DFT-r2SCAN run on Na3PuO4 (Fmmm), W substituting for Pu, 1 in 4 finished: calculated largest Eg near the Fermi energy = 0.448 eV, calculated ε(lowest unoccupied) − ε(highest occupied) = 0.025 eV